According to LAK on r²SCAN geometries, an O atom (bonded to 1 Ga and 3 Zn at 1.90 to 2.08 Å) in am-InGaZnO₄ (pristine, quenched model 3) (remark: such values missed their lab check; a learned potential made the glass) has a ¹⁷O quadrupole coupling constant (C_Q) of -3.25 MHz.